DFT results

Q: What does DFT (r2SCAN) give for Gd2 Mo1 O12 Se3 (P1̄)?
A: The C11 is 154 GPa, the C12 is 53.2 GPa, the C13 is 39.2 GPa, the C22 is 170 GPa, the C23 is 31.6 GPa and the C33 is 147 GPa.

Q: What does DFT (r2SCAN) give for Sc2Ir2Ga (Immm)?
A: The calculated band gap with SOC is 0.00 eV.

Q: What does DFT (r2SCAN) give for Bi15 Ca1 O48 Ti12 (P1)?
A: The effective mass of electrons at an angle of 8° to [110] is 3.1 m0 and the effective mass of electrons at an angle of 29° to [11̄0] is 5.8 m0.

Task: estimate the DFT (r2SCAN) result for Au5 Ba2 Ga5 (Amm2).
Answer: width of the energy range where the principal components of Re ε differ in sign 0.00 eV and average imaginary part of the interband relative permittivity (800–2500 nm) 40

Q: What does r²SCAN+U+rVV10 give for HgMnBr3 (C2/m)?
A: The effective mass of electrons at an angle of 14° to the crystallographic a axis is 0.64 m0, the electron effective mass along b is 2.0 m0 and the electron effective mass m_e* at 14° from the (001) normal is 8.0 m0.

Task: estimate the DFT (r2SCAN) result for Al2 Pt1 Zr1 (Cmcm).
Answer: EFG tensor eigenvalue V_zz for Zr -6.64 ×10²¹ V/m², asymmetry parameter η of the Zr EFG tensor 0.66, unsigned quadrupole coupling constant (QCC) of Zr 28.3 MHz, maximum zirconium nuclear quadrupole resonance (NQR) frequency 7.91 MHz, EFG tensor eigenvalue V_zz for Al 1.23 ×10²¹ V/m² and asymmetry parameter η of the Al EFG tensor 0.04

Task: estimate the DFT (r2SCAN) result for SrEu2Ti2O7 (I4/mmm).
Answer: d_NN(Ti–O) 1.95 Å, d_NN(Eu–O) 2.38 Å and d_NN(Sr–O) 2.76 Å

Task: estimate the DFT (r2SCAN) result for Hf1 In1 Ir1 Mg1 (P4mm).
Answer: logarithmic derivative of the magnetic moment with respect to volume 14.9 and B 84.2 GPa

Task: estimate the r²SCAN+rVV10 result for Na3NdTm2Te6 (C2/m).
Answer: d_NN(Tm–Te) 3.05 Å, d_NN(Na–Te) 3.15 Å and d_NN(Nd–Te) 3.15 Å

Task: estimate the DFT (r2SCAN) result for Ga2 Mg1 Pt1 Sr1 (Imm2).
Answer: V/N 21.4 Å3/atom

Q: What does r²SCAN+rVV10 give for C₁₅H₁₇AuBrN₅ (P1̄)?
A: The effective mass of holes in a direction inclined at 19° to [111] is 1.5 m0, the effective mass of holes in a direction inclined at 8° to [011̄] is 6.8 m0 and the m_h at 6° to [100] is 11 m0.

Q: What does DFT (r2SCAN) give for C4 Fe5 La2 (Fmmm)?
A: The density of states at the Fermi energy is 0.56 per eV per atom.

Q: What does r²SCAN+U+rVV10 give for Br6 Cs1 Pb1 V1 (C2)?
A: The conduction-band density-of-states effective mass is 8.0 m0, the conduction-band effective DOS at 300 K is 5.7e+20 per cm³, the gap to the next-higher conduction band in the same spin channel is 1.24 eV, the energy of the opposite-spin conduction band minimum above the CBM is 1.29 eV, the hole eff. mass is 3.4 m0 and the hole density-of-states effective mass is 3.2 m0.

Q: What does DFT (r2SCAN) give for Sn-119 Moessbauer spectrometry of Mg1 Pd1 Sn1 (P6̄2m)?
A: The Sn Mössbauer shift δ (w.r.t. CaSnO₃ or SnO₂) is 1.93 mm/s, the quadrupole splitting ΔE_Q of Sn is -1.19 mm/s, the EFG tensor eigenvalue V_zz for Sn is 14.0 ×10²¹ V/m² and the asymmetry parameter η of the Sn EFG tensor is 0.43.

Q: What does DFT (r2SCAN) give for BiAmRu2O7 (Imma)?
A: The net spin moment is 0.53 μB/atom.

Q: What does DFT (r2SCAN) give for Cu1 F12 Rb6 (R3̄)?
A: The ΔH_f is -2.25 eV/atom.

Q: What does hybrid DFT (HSE06) give for C₂H₆N₈O₃Pb (P2₁/c)?
A: The calculated band-gap energy is 5.26 eV.

Q: What does r²SCAN+rVV10 give for Ag8 Br6 Te1 (R3̄)?
A: The mean net atomic charge of Ag from Bader analysis is 0.43 e, the mean net atomic charge of Te from Bader analysis is -0.35 e and the mean net atomic charge of Br from Bader analysis is -0.51 e.

Q: What does DFT (r2SCAN) give for La4GeSi3 (Pmm2)?
A: The calculated band-gap energy is 0.00 eV.

Task: estimate the r²SCAN+rVV10 shifted to the HSE06 gap result for Cs5 Ga3 Se7 (C2/m).
Answer: E_onset (direct absorption, α = 1/μm) 3.60 eV, calculated absorption onset relative to the band gap 0.34 eV, E_onset (direct absorption, α = 10/μm) 4.15 eV, α_dir(589 nm) 0.00 per μm and maximum theoretical PV efficiency for a 0.5-micrometer-thick absorber (direct absorption only) 1.0 %

Q: What does r²SCAN+rVV10 give for Ba2CaIn2As4 (C2/m)?
A: The shear modulus G is 24.8 GPa, the Young modulus is 62.7 GPa, the transverse contraction ratio is 0.26, the density is 5.43 g/cm^3, the B is 43.5 GPa and the Ranganathan–Ostoja-Starzewski anisotropy index is 0.31.

Q: What does DFT (r2SCAN) give for Ag4 Al3 Zn2 (C2/m)?
A: The width of the energy range where the principal components of Re ε differ in sign is 0.00 eV and the average imaginary part of the interband relative permittivity (800–2500 nm) is 50.

Task: estimate the r²SCAN+rVV10 result for Ca2YbAsCl3 (P4/mmm).
Answer: formation energy relative to the convex hull 8 meV/atom, E_coh per atom 4.28 eV/atom, density 3.92 g/cm^3 and ΔH_f (incl. SOC) -2.311 eV/atom

Q: What does DFT (r2SCAN) give for Co1 Ni1 Rh4 (C2/m)?
A: The resistivity–mean free path product along the worst axis is 21.7 ×10⁻¹⁶ Ω m².